Simulation summary

[HSE06 at r2SCAN's lattice] 4H-carborundum (P6_3mc), C(i)–P(C) pair, 4H structure, charge state -1, defect point group C1: C–C bond length at the defect = 1.462 angstrom
[HSE06 at r2SCAN's lattice] diamond cubic Si (Fd-3m), C on Si's site next to interstitial C, charge 0, D2d symmetry (remark: the ground state's spin is unsure): bond length r(C–C) in the defect center (64-site supercell, one k point) = 1.425 angstrom
[r2SCAN+rVV10] gaseous tris(tert-butyl)gallium (Ga(tBu)3), C atom (bonded to 3 C and Ga; one of 3 alike), isolated molecule: C–C bond length = 1.53 angstrom, C–Ga bond length = 2.02 angstrom
[PBEsol at r2SCAN's lattice] beta-Ga2O3 (C2/m), C on O's site next to C on O's site, charge -1, at a 3-fold site of O, Ci but nearly C2h symmetry: C–C bond length at the defect = 1.466 angstrom